Li2 N2 Zr1 (P-3m1), uniaxial [11-20] strain of -1% by GW (G₀W₀@PBEsol) -> calculated direct gap E_g,dir 3.269 eV